Q: What does r2SCAN+U give for MnFeF6 (space group P-1) (remark: not an altermagnet)?
A: The transport spin polarization for the optimal current direction is 0.00 %, the largest altermagnetic band splitting is 0.00 eV and the mean altermagnetic band splitting is 0.000 eV.

Task: estimate the DFT-r2SCAN result for tetragonal CoMnO₄ (space group I4₁md).
Answer: transport spin polarization for the optimal current direction 0.00 %, largest altermagnetic band splitting 0.00 eV, mean altermagnetic band splitting 0.000 eV and stabilization energy of the best altermagnetic state over the best non-altermagnetic state -6.6 meV per magnetic atom

Task: estimate the DFT-r2SCAN result for monoclinic GeV₂O₅ (space group C2/c) (remark: not an altermagnet).
Answer: transport spin polarization for the optimal current direction 0.00 %, largest altermagnetic band splitting 0.00 eV and mean altermagnetic band splitting 0.000 eV

Task: estimate the DFT-r2SCAN result for CuFeVO5 (space group Pnnm) (remark: not an altermagnet).
Answer: transport spin polarization for the optimal current direction 0.00 %, largest altermagnetic band splitting 0.00 eV and mean altermagnetic band splitting 0.000 eV

Task: estimate the DFT-r2SCAN result for tetragonal FeN (space group P4₂/mnm) (remark: not an altermagnet).
Answer: transport spin polarization for the optimal current direction 0.00 %, largest altermagnetic band splitting 0.00 eV and mean altermagnetic band splitting 0.000 eV

Task: estimate the r2SCAN+U result for TiRuO4 (space group P21/c) (remark: not an altermagnet).
Answer: transport spin polarization for the optimal current direction 0.00 %, largest altermagnetic band splitting 0.00 eV and mean altermagnetic band splitting 0.000 eV

Task: estimate the DFT-r2SCAN result for orthorhombic MgMnPd₂ (space group Pmma).
Answer: transport spin polarization for the optimal current direction 19 %, largest altermagnetic band splitting 1.06 eV, mean altermagnetic band splitting 0.137 eV and stabilization energy of the best altermagnetic state over the best non-altermagnetic state 19.4 meV per magnetic atom

Q: What does DFT-r2SCAN give for ScOsO4 (space group P2/c) (remark: not an altermagnet)?
A: The transport spin polarization for the optimal current direction is 0.00 %, the largest altermagnetic band splitting is 0.00 eV and the mean altermagnetic band splitting is 0.000 eV.

Q: What does DFT-r2SCAN give for InReO4 (space group I41md) (remark: not an altermagnet)?
A: The transport spin polarization for the optimal current direction is 0.00 %, the largest altermagnetic band splitting is 0.00 eV and the mean altermagnetic band splitting is 0.000 eV.

Q: What does r2SCAN+U give for triclinic Fe₂VO₅ (space group P1̄) (remark: not an altermagnet)?
A: The transport spin polarization for the optimal current direction is 0.00 %, the largest altermagnetic band splitting is 0.00 eV and the mean altermagnetic band splitting is 0.000 eV.

Q: What does DFT-r2SCAN give for tetragonal MnGe₂O₆ (space group P4₂/mnm) (remark: not an altermagnet)?
A: The transport spin polarization for the optimal current direction is 0.00 %, the largest altermagnetic band splitting is 0.00 eV and the mean altermagnetic band splitting is 0.000 eV.

Task: estimate the r2SCAN+U result for triclinic CoFe₃V₂O₁₀ (space group P1) (remark: not an altermagnet).
Answer: transport spin polarization for the optimal current direction 0.00 %, largest altermagnetic band splitting 0.00 eV and mean altermagnetic band splitting 0.000 eV

Task: estimate the DFT-r2SCAN result for monoclinic Bi₂O₃(SeO₄) (space group P2₁) (remark: not an altermagnet).
Answer: transport spin polarization for the optimal current direction 0.00 %, largest altermagnetic band splitting 0.00 eV and mean altermagnetic band splitting 0.000 eV

Q: What does r2SCAN+U give for tetragonal MnO (space group P4₂/mnm)?
A: The transport spin polarization for the optimal current direction is 0.00 %, the largest altermagnetic band splitting is 0.00 eV, the mean altermagnetic band splitting is 0.000 eV and the stabilization energy of the best altermagnetic state over the best non-altermagnetic state is -3.6 meV per magnetic atom.

Task: estimate the DFT-r2SCAN result for 2H-BaMnO₃ (space group P6₃/mmc).
Answer: transport spin polarization for the optimal current direction 0.00 %, largest altermagnetic band splitting 0.00 eV, mean altermagnetic band splitting 0.000 eV and stabilization energy of the best altermagnetic state over the best non-altermagnetic state -1.6 meV per magnetic atom

Task: estimate the r2SCAN+U result for monoclinic Fe₂O(AsO₄) (space group P2₁/c).
Answer: transport spin polarization for the optimal current direction 0.00 %, largest altermagnetic band splitting 0.00 eV, mean altermagnetic band splitting 0.000 eV and stabilization energy of the best altermagnetic state over the best non-altermagnetic state -11.0 meV per magnetic atom

Q: What does r2SCAN+U give for tetragonal CrNbO₄ (space group I4₁md)?
A: The transport spin polarization for the optimal current direction is 0.00 %, the largest altermagnetic band splitting is 0.00 eV, the mean altermagnetic band splitting is 0.000 eV and the stabilization energy of the best altermagnetic state over the best non-altermagnetic state is -11.5 meV per magnetic atom.

Q: What does DFT-r2SCAN give for monoclinic NaRuSiO₅ (space group C2/c)?
A: The transport spin polarization for the optimal current direction is 0.00 %, the largest altermagnetic band splitting is 0.00 eV, the mean altermagnetic band splitting is 0.000 eV and the stabilization energy of the best altermagnetic state over the best non-altermagnetic state is -21.8 meV per magnetic atom.

Q: What does DFT-r2SCAN give for tetragonal Fe₂ZnGa₄ (space group I4/mmm)?
A: The transport spin polarization for the optimal current direction is 12 %, the largest altermagnetic band splitting is 0.75 eV, the mean altermagnetic band splitting is 0.215 eV and the stabilization energy of the best altermagnetic state over the best non-altermagnetic state is 37.4 meV per magnetic atom.

Q: What does DFT-r2SCAN give for CuHg2NiO4 (space group P2/c)?
A: The transport spin polarization for the optimal current direction is 0.00 %, the largest altermagnetic band splitting is 0.00 eV, the mean altermagnetic band splitting is 0.000 eV and the stabilization energy of the best altermagnetic state over the best non-altermagnetic state is -5.8 meV per magnetic atom.

Task: estimate the DFT-r2SCAN result for tetragonal Na₂RuF₆ (space group P4₂/mnm).
Answer: transport spin polarization for the optimal current direction 0.00 %, largest altermagnetic band splitting 0.00 eV, mean altermagnetic band splitting 0.000 eV and stabilization energy of the best altermagnetic state over the best non-altermagnetic state -0.3 meV per magnetic atom

Task: estimate the DFT-r2SCAN result for tetragonal Ba(O₂)Cl (space group P4̄m2) (remark: not an altermagnet).
Answer: transport spin polarization for the optimal current direction 0.00 %, largest altermagnetic band splitting 0.00 eV and mean altermagnetic band splitting 0.000 eV

Task: estimate the DFT-r2SCAN result for monoclinic FeO (space group P2₁/c).
Answer: transport spin polarization for the optimal current direction 0.00 %, largest altermagnetic band splitting 0.00 eV, mean altermagnetic band splitting 0.000 eV and stabilization energy of the best altermagnetic state over the best non-altermagnetic state -20.6 meV per magnetic atom

Q: What does r2SCAN+U give for monoclinic Ba₂VO₄ (space group P2₁/c)?
A: The transport spin polarization for the optimal current direction is 0.00 %, the largest altermagnetic band splitting is 0.00 eV, the mean altermagnetic band splitting is 0.000 eV and the stabilization energy of the best altermagnetic state over the best non-altermagnetic state is -1.3 meV per magnetic atom.